TM predicts that TaRhCu4 (F-43m) has a density of states within about 0.4 eV of the Fermi energy of 0.414 states/eV per atom. r2SCAN predicts that a neutral Ga-on-Zn antisite in Ti2ZnGa (P4/mmm) (32-atom cell) has a density of states within about 0.4 eV of the Fermi energy of 0.774 states/eV per atom. HSEsol predicts that La2RhIn8 (P4/mmm) (remark: doubtful: the average over energy may be far from the value at the Fermi level itself, and can even change the other way) has a density of states within about 0.4 eV of the Fermi energy of 0.325 states/eV per atom. r2SCAN gives O-site N (N_O) in fluorite PuO2 (1 out of 16) (remark: doubtful: the cells may be in different spin or electronic states, so their differences needn't come from the stated change) a density of states within about 0.4 eV of the Fermi energy of 0.377 states/eV per atom. r2SCAN gives Sr2RhNi3Sb4 (C222) a density of states within about 0.4 eV of the Fermi energy of 0.594 states/eV per atom. PBEsol+SOC gives Nb3CoC4 (Pm-3m) a density of states within about 0.4 eV of the Fermi energy of 0.507 states/eV per atom, a maximum site-projected spin moment of 0.282 μB and a maximum magnitude of the site-projected orbital moment of 0.019 μB. r2SCAN predicts that Rb-site Cs (Cs_Rb) in Rb2NaHgF6 (I4/m) (1 out of 6) has a density of states within about 0.4 eV of the Fermi energy of 0.496 states/eV per atom. BEEF-vdW gives SrZn2In (R3m) a density of states within about 0.4 eV of the Fermi energy of 0.490 states/eV per atom.